DFT results

With HSE06 on r2SCAN geometries, we obtain for an O atom (bonded to 3 Ga; 2.83 Å from the defect) at interstitial H (charge +1; as a hydroxyl; nearest metals Ga at 2.4 Å, Ga at 2.4 Å, Ga at 2.8 Å, Zn at 2.9 Å and Ga at 3.0 Å) in amorphous GaZnO_x (Ga/Zn = 5/1) (remark: such values missed their lab check; a learned potential made the glass) an oxygen-17 quadrupolar coupling C_Q of 5.94 MHz. With r2SCAN with semicore states, we obtain for an O atom (bonded to 2 In and 1 Ga at 1.86 to 2.06 Å) in amorphous InGaO_x (In/Ga = 1/1) (defect-free, melt-quenched sample 7) (remark: such values missed their lab check; a learned potential made the glass) an oxygen-17 quadrupolar coupling C_Q of 5.41 MHz. With r2SCAN, we obtain for an O atom (bonded to 3 Ga; 3.54 Å from the defect) at an O vacancy with one H 3.0 Å away (charge -1; as H on metal; the missing O was bonded to 3 Ga; the metals nearest to the vacant site are Ga at 1.5 Å, Ga at 1.8 Å, Ga at 2.3 Å, Ga at 3.2 Å and Ga at 3.5 Å) in glassy Ga2O3 (remark: such values missed their lab check; a learned potential made the glass; metals trap two of the electrons) an oxygen-17 quadrupolar coupling C_Q of 5.56 MHz and an EFG asymmetry parameter η of 0.23. Calculations on an O atom (bonded to 3 In and 1 Zn; 2.99 Å from the defect) at interstitial H (charge -1; as H on metal; nearest metals Zn at 1.7 Å, Zn at 1.8 Å, Zn at 2.8 Å, Zn at 3.0 Å and In at 3.0 Å) in amorphous indium gallium zinc oxide with an atomic ratio of In:Ga:Zn = 1:1:2 with r2SCAN (remark: such values missed their lab check; a learned potential made the glass; usually not the lowest form at this charge) yield an oxygen-17 quadrupolar coupling C_Q of 2.03 MHz and an EFG asymmetry parameter η of 0.24. With r2SCAN with semicore states, we obtain for an O atom (bonded to 2 Ga and 1 Zn at 1.83 to 1.90 Å) in amorphous indium gallium zinc oxide with an atomic ratio of In:Ga:Zn = 1:4:1 (defect-free, melt-quenched sample 6) (remark: such values missed their lab check; a learned potential made the glass) an oxygen-17 quadrupolar coupling C_Q of 5.03 MHz. Calculations on an O atom (bonded to 3 In and 1 Zn; 2.77 Å from the defect) at an O vacancy holding one H (charge -1; as H on metal; the missing O was bonded to 2 In and 2 Zn; nearest metals Zn at 2.1 Å, Zn at 2.2 Å, In at 2.5 Å, In at 2.5 Å and In at 3.2 Å) in amorphous In-Zn oxide (In:Zn = 2:1) with r2SCAN (remark: such values missed their lab check; a learned potential made the glass; the structure isn't a minimum in HSE06; it may ionize in a larger cell; metals trap two of the electrons, and in HSE06 such forms are almost never as stable as charge +1; includes a lasting rearrangement of the glass) yield an oxygen-17 quadrupolar coupling C_Q of 2.28 MHz and an EFG asymmetry parameter η of 0.67. With LAK on r2SCAN geometries, we obtain for an O atom (bonded to 1 In, 1 Ga and 1 Zn at 1.86 to 2.07 Å) in amorphous indium gallium zinc oxide with an atomic ratio of In:Ga:Zn = 4:1:1 (defect-free, melt-quenched sample 7) (remark: such values missed their lab check; a learned potential made the glass) an oxygen-17 quadrupolar coupling C_Q of 4.59 MHz. With r2SCAN, we obtain for an O atom (bonded to 2 In and 1 Zn; 3.44 Å from the defect) at an O vacancy with one H 3.4 Å away (charge -1; as H on metal; the missing O was bonded to 3 In and 1 Zn; the metals nearest to the vacant site are Ga at 1.6 Å, In at 1.7 Å, In at 2.4 Å, Zn at 3.0 Å and In at 3.6 Å) in amorphous indium gallium zinc oxide with an atomic ratio of In:Ga:Zn = 2:1:1 (remark: such values missed their lab check; a learned potential made the glass; metals trap two of the electrons, and in HSE06 such forms are almost never as stable as charge +1) an oxygen-17 quadrupolar coupling C_Q of 4.10 MHz and an EFG asymmetry parameter η of 0.70. Calculations on an O atom (bonded to 1 In and 2 Ga; 3.44 Å from the defect) at interstitial H (charge +1; as a hydroxyl; nearest metals Ga at 2.3 Å, Ga at 2.7 Å, In at 2.7 Å, Ga at 2.8 Å and Ga at 2.9 Å) in amorphous In-Ga oxide (In:Ga = 1:2) with HSE06 on r2SCAN geometries (remark: such values missed their lab check; a learned potential made the glass; includes a lasting rearrangement of the glass) yield an oxygen-17 quadrupolar coupling C_Q of 5.19 MHz. Calculations on an O atom (bonded to 2 Ga and 2 Zn; 2.84 Å from the defect) at an O vacancy holding two H (charge 0; as two H on metals; the missing O was bonded to 2 Ga and 1 Zn; nearest metals Zn at 1.7 Å, Ga at 2.3 Å, Ga at 2.3 Å, Zn at 3.4 Å and Ga at 3.4 Å) in amorphous GaZnO_x (Ga/Zn = 1/2) with LAK on r2SCAN geometries (remark: such values missed their lab check; a learned potential made the glass) yield an oxygen-17 quadrupolar coupling C_Q of 2.30 MHz. With r2SCAN, we obtain for an O atom (bonded to 1 In, 1 Ga and 2 Zn; 3.01 Å from the defect) at an O vacancy holding one H (charge +1; as H on metal; the missing O was bonded to 3 In; nearest metals In at 2.0 Å, In at 2.1 Å, In at 2.3 Å, Zn at 2.8 Å and Ga at 3.3 Å) in amorphous indium gallium zinc oxide with an atomic ratio of In:Ga:Zn = 3:1:1 (remark: such values missed their lab check; a learned potential made the glass; includes a lasting rearrangement of the glass) an oxygen-17 quadrupolar coupling C_Q of -2.19 MHz and an EFG asymmetry parameter η of 0.48. With LAK on r2SCAN geometries, we obtain for an O atom (bonded to 2 In, 1 Ga and 1 Zn; 3.39 Å from the defect) at interstitial H (charge -1; as H on metal; nearest metals Zn at 1.6 Å, Ga at 1.7 Å, Ga at 3.2 Å, Ga at 3.5 Å and Zn at 3.6 Å) in amorphous In-Ga-Zn oxide (In:Ga:Zn = 2:3:1) (remark: such values missed their lab check; a learned potential made the glass; usually not the lowest form at this charge) an oxygen-17 quadrupolar coupling C_Q of 2.67 MHz.